Calculations on the (100) surface of Cs$_{4}$TeHI [#107] (11.3 Å slab) with DFT (PBEsol) yield an ionization potential of 2.7 eV. With DFT (PBEsol), we obtain for the Re$_\text{Cu}$ defect in Cu$_{3}$Sn [#194] (substituted fraction x = 1/18) an energy of substitution of 1.8 eV. With HSE06 hybrid DFT, we obtain for the Sn$_\text{In}$ defect (3-fold site) in IrIn$_{3}$ [#63] (substituted fraction x = 1/18) (remark: doubtful: it includes the strain energy of another functional's geometry) an energy of substitution of 0.2 eV. With MS-PBEl, we obtain for VPd$_{5}$ [#65] a computed energy gap of 0.0 eV. Calculations on the neutral V$_\text{Hf}$ defect (14-fold site) in Hf$_{3}$Co [#63] (24 atoms/cell) with r2SCAN meta-GGA (remark: doubtful: a label or description may not fit the structure that was computed) yield a mean outward relaxation of the nearest neighbours around the defect of -0.095 Å. With r2SCAN meta-GGA, we obtain for the neutral V$_\text{In}$ defect in YZnIn$_{2}$ [#123] (32 atoms/cell) a density of states within about 0.4 eV of the Fermi energy of 0.419 states/eV per atom. Calculations on CsRbCa2As2 [P4mm] with r²SCAN+rVV10 yield a computed energy gap of 1.8 eV. With r²SCAN+D4, we obtain for a neutral Ag vacancy (next to 8 Ag and 4 Al) in Ag3Al [C2/c] (32-atom cell, Ag-rich) a defect formation enthalpy ΔH$_{f}$ of 0.9 eV. With mBEEF, we obtain for the Hf$_\text{Sc}$ defect (site 1 of 2) in YSc$_{4}$AlN$_{6}$ [#12] (substituted fraction x = 1/16) a computed maximum gap around the Fermi energy of 0.761 eV and a computed E$_{LUMO}$ − E$_{HOMO}$ of 0.000 eV. With HSE06 hybrid DFT, we obtain for Lu substituting for Y in MgY2Rh4P3 [C222] (1 in 6) a density of states within about 0.4 eV of the Fermi energy of 0.290 states/eV per atom. With DFT (PBEsol), we obtain for Ni$_{2}$AuInSb [#156] a density of states within about 0.2 eV of the Fermi energy of 0.407 states/eV per atom, a Voigt–Reuss–Hill shear modulus of 45.02 GPa, a polycrystalline Young's modulus (Hill) of 121.2 GPa, a single-crystal elastic constant C11 of 194.8 GPa, a single-crystal elastic constant C12 of 121.0 GPa and a single-crystal elastic constant C13 of 86.81 GPa. With rVV10, we obtain for a sheet of manganese ditelluride [#164] (1-layer slab) an energy of cleavage of 0.5 J/m^2. With LDA+SOC, we obtain for the (111) surface of UN2 [Fm-3m] (9.0 Å film) an ionization potential of 5.7 eV. Calculations on a (101) film of Sr3Co2O4Cl2 (about 8 Å thick) with HSE06 hybrid DFT (remark: doubtful) yield an electron affinity (EA) of 2.4 eV. With HISS, we obtain for sodium metathioborate [#167] a computed maximum gap around the Fermi energy of 4.045 eV and a computed E$_{LUMO}$ − E$_{HOMO}$ of 4.045 eV. With r2SCAN meta-GGA, we obtain for MgRhSb [#216] a cell parameter a of 6.202 Å, a density of 6.933 g/cm3, an average nearest-neighbour interatomic distance of 2.685 Å and a minimum distance between any two atoms of 2.685 Å.